Calculated properties

We ran DFT-PBEsol on Sc2Se3 (Immm) (-0.5% uniaxial strain parallel to [010]) and found that its lowest optical phonon frequency at Γ (imaginary shown as negative) is 70.47 cm^-1.

We ran r2SCAN+SOC on TaW2Mo5 (I4/mmm) and found that its formation enthalpy is -0.07 eV per atom.

When Mg3CdTeS3 (R3m) (-0.5% uniaxial strain parallel to [11-20]) is calculated with DFT-r2SCAN (remark: without LO-TO splitting), the highest optical phonon frequency at Γ is 320 cm^-1.

When MgSc2N (R-3m) is calculated with DFT-r2SCAN, the electronic density of states near the Fermi level (within about 0.2 eV) is 0.645 states/eV per atom, the ⟨vF⟩ is 2.717 10⁵ m/s, the ħω_p (directional average) is 3.056 eV, the in-plane Drude plasma frequency is 3.433 eV, the ħω_p,c is 2.109 eV and the ρ0λ averaged over transport directions is 16.85 10⁻¹⁶ Ω m².

When In6As5Sb (P-4m2) is calculated with r2SCAN+D3(BJ)-ATM, the average volume per atom is 29.2 A^3/atom.

When PdCu3 (I4/mmm) is calculated with r2SCAN+rVV10, the electronic density of states near the Fermi level (within about 0.2 eV) is 0.313 states/eV per atom and the ⟨vF⟩ is 8.350 10⁵ m/s.

When BaCaTe2 (R3m) is calculated with PET-MAD-S 1.6 (machine-learned potential), the formation enthalpy is -1.98 eV per atom.

We ran TM on BaSr2ZnSi2O8 (P-3m1) (-2.25% biaxial strain in (11-20), no Poisson relaxation) and found that its E(ε) − E(0) is 14.22 meV atom⁻¹ and its average of the two in-plane principal stresses (tension taken as positive) is -7.459 GPa.

When PdCu (P-6m2) is calculated with DFT-r2SCAN, the electronic density of states near the Fermi level (within about 0.2 eV) is 0.457 states/eV per atom, the ⟨vF⟩ is 6.548 10⁵ m/s, the ħω_p (directional average) is 6.600 eV, the in-plane Drude plasma frequency is 6.914 eV, the ħω_p,c is 5.921 eV and the ρ0λ averaged over transport directions is 8.325 10⁻¹⁶ Ω m².

We ran PET-OMAD-S (machine-learned potential) on TiSn3O8 (C222) and found that its polycrystalline shear wave velocity is 2.759 km/s and its θD from elastic constants is 392.3 K.

We ran DFT-PBEsol on In4LaY (F-43m) and found that its formation enthalpy is -0.47 eV per atom.

When SiGe (P4_322) (+1.2% uniaxial strain parallel to [001]) is calculated with PBEsol on HSE06 bands + SOC (remark: doubtful), the μn (directional avg., T = 300 K) is 464.1 cm²/(V s), the electron mobility along the stress direction at 300 K is 723.8 cm²/(V s), the electron mobility μe at 300 K averaged over directions normal to the stress axis is 334.2 cm²/(V s), the one-third of the trace of the hole mobility tensor at 300 K is 1457 cm²/(V s), the hole mobility parallel to the applied stress at 300 K is 1294 cm²/(V s) and the average μh normal to the stress axis at 300 K is 1539 cm²/(V s).